Crystal  Space group  System  Theory  Remark  Result
NbN  I41md  Ge substituting for N, 25% Ge  r2SCAN+rVV10  -  calculated E_LUMO − E_HOMO 0.000 eV
CrWS2Se2  P3m1, trigonal  neutral S vacancy (next to 3 W), 24-atom simulation cell  PBE+D3(BJ)  -  calculated E_LUMO − E_HOMO 0.134 eV
beta-GaSe  P63/mmc  Bi substituting for Se, under -0.8% of biaxial strain in the (0001) plane, 25% Bi  optB86b-vdW  -  calculated E_LUMO − E_HOMO 0.000 eV
Ge2Sb4SeTe7  P1, triclinic  neutral Te vacancy (site 5 of 7), 28-atom simulation cell  vdW-DF-cx  doubtful  calculated E_LUMO − E_HOMO 0.308 eV
Bi6Te5Se  P3m1  neutral Bi vacancy (site 6 of 6), 36-atom cell  HSEsol  doubtful: the moment doesn't fit the electron count, so bands are partly filled on this k-mesh  calculated E_LUMO − E_HOMO 0.000 eV; net spin magnetic moment per cell 0.502 μB; maximum site-projected spin moment 0.091 μB
K2PdC2  P-3m1  neutral H interstitial, 30-atom cell  PBE0@PBE  -  calculated E_LUMO − E_HOMO 1.652 eV; net spin magnetic moment per cell 1 μB; maximum site-projected spin moment 0.265 μB
GaIn3Te2Se2  P3m1, trigonal  neutral Se-on-Te antisite defect (next to 3 In), 32-atom simulation cell  PBE+D3(BJ)  -  calculated E_LUMO − E_HOMO 0.070 eV
wurtzite ZnS  P63mc  Fe substituting for Zn, 12.5% Fe  hybrid DFT (HSE06)  -  calculated E_LUMO − E_HOMO 2.953 eV; net spin magnetic moment per cell 4 μB; maximum site-projected spin moment 3.534 μB
SnGe3  P-6m2  In substituting for Sn, 25% In  DFT (LDA)  -  calculated E_LUMO − E_HOMO 0.000 eV
stannite HgCu2GeS4  -  In at the Hg position, biaxial ε_∥ = +1.5% on (001), doping level 1/4  optB88-vdW  -  calculated E_LUMO − E_HOMO 0.000 eV
Hf3S4Se2  P-3m1, trigonal  P at the Se position, 1/8 substitution  PBE+D3(BJ)  -  calculated E_LUMO − E_HOMO 0.000 eV
Mo2S2SeTe  P3m1, trigonal  neutral Se vacancy, 24-atom simulation cell  PBE0  -  calculated E_LUMO − E_HOMO 0.000 eV